[transition-state theory on optB88-vdW//r2SCAN+rVV10] amorphous SiO2 surface bearing 4.1 OH groups per nm², bis(cyclopentadienyl)cobalt adsorbed, 1.45 nm² slab cell, gas phase at 10 Pa (remark: not checked against measurements; one patch of a glass that a learned potential made; the slab has a lower form): log10 of the equilibrium fractional coverage by the intact molecule at 250 °C, ignoring reactions = -3.6